DFT results

[HSE06] cubic Sc2O3 [Ia-3], Pt on Sc's site, on the 24d site with 6 O neighbours at a mean 2.12 Å (remark: spin-orbit coupling matters here, and is left out; less sure for a partly filled d or f shell; the host's gap may be too narrow): transition level above valence band (+2/+1) = 0.81 eV, transition level below conduction band (+2/+1) = 4.90 eV, transition level above valence band (-1/-3) = 4.25 eV, transition level below conduction band (-1/-3) = 1.46 eV
[r2SCAN] 4H-SiC [#186], P–vacancy complex (P_Si–V_Si), ground-state structure at each charge state q (remark: not checked against measurements): transition level above valence band (-1/-2) = 2.00 eV, pressure coefficient of the transition level's height above the valence band (-1/-2) = 6 meV/GPa, pressure coefficient of the transition level's depth below the conduction band (-1/-2) = -4 meV/GPa
[DD-r2SCAN] rutile GeO2 [#136], N–N complex (N_O–N_O), ground-state structure at each charge state q (remark: its two charges lie on unlike sites or axes; not checked against measurements): transition level above valence band (0/-1) = 2.95 eV, pressure coefficient of the transition level's height above the valence band (0/-1) = 4 meV/GPa, pressure coefficient of the transition level's depth below the conduction band (0/-1) = 48 meV/GPa
[HSE06] α-quartz SiO2, C–vacancy complex (C_Si–V_O), net magnetization 0 μB (q = 0), 1 μB (q = -1), metastable geometry for q = 0 (remark: it has rearranged away from the named sites): transition level above valence band (0/-1) = 5.20 eV, transition level below conduction band (0/-1) = 2.62 eV
[HSE06] zinc-blende GaP [F-43m], Rh on Ga's site, net spin 2 μB at charge 0 and 3 μB at charge -1, in a metastable form at charge 0: transition level above valence band (0/-1) = 0.93 eV, transition level below conduction band (0/-1) = 1.33 eV
[HSE06] rutile (TiO2), Os atom occupying a Ti lattice site (Os_Ti), spin-polarized, total moment 0 μB at charge state +4 and 1 μB at charge state +3 (remark: an unsure charge correction; depends on the cell's size): transition level above valence band (+4/+3) = 0.70 eV, transition level below conduction band (+4/+3) = 2.72 eV
[r2SCAN] HfSiO4 [I41/amd], P on Si's site next to P on Si's site, in its lowest form at each charge (remark: the pair may not be bound; not checked against measurements): transition level above valence band (0/-2) = 5.13 eV, pressure coefficient of the transition level's height above the valence band (0/-2) = 19 meV/GPa, pressure coefficient of the transition level's depth below the conduction band (0/-2) = 6 meV/GPa
[HSE06] ordered Hf0.5Zr0.5O2 [#4], Re atom occupying a Zr lattice site (Re_Zr), atomically ordered alloy (remark: spin-orbit coupling matters here, and is left out; less sure for a partly filled d or f shell; an unsure finite-size correction; a charge may not be stable; the host's gap may be too narrow): transition level above valence band (-4/-5) = 4.96 eV, transition level below conduction band (-4/-5) = 0.78 eV